First-principles data

With DFT-r2SCAN, we obtain for the (151) surface of VCoB₃ (Cmcm) (no spin) an electron work function of 4.78 eV.
Calculations on the (010) surface of Sr₂Rh₅B₄ (Fmmm) with DFT-r2SCAN yield an electron work function of 2.37 eV.
Calculations on the (101̄4) surface of HfNbC₂ (R3̄m) with DFT-r2SCAN yield an electron work function of 3.57 eV.
Calculations on the (110) surface of ThNi₅P₂ (Immm) (no spin) with DFT-r2SCAN yield an electron work function of 3.38 eV.